When an ordered alloy with Pd on 1 of 16 W sites in W (space group Im-3m) (neutral W15Pd cell of symmetry Pm-3m, in tension along [100], other stresses relaxed) is calculated with DFT (r2SCAN), the distance between the W-W neighbours that the load stretches most (at 0% tensile strain) is 3.190 Å, the distance between the W-W neighbours that the load stretches most (at 1% tensile strain) is 3.225 Å, the distance between the W-W neighbours that the load stretches most (at 2.5% tensile strain) is 3.278 Å, the distance between the W-W neighbours that the load stretches most (at 5% tensile strain) is 3.366 Å, the distance between the W-W neighbours that the load stretches most (at 7.5% tensile strain) is 3.459 Å and the distance between the W-W neighbours that the load stretches most (at 10% tensile strain) is 3.560 Å.